Compound  Case  Theory  Density of states within about 0.2 eV of the Fermi energy [states/eV per atom]
HfSeTe  free-standing 2D crystal  PBE  0.234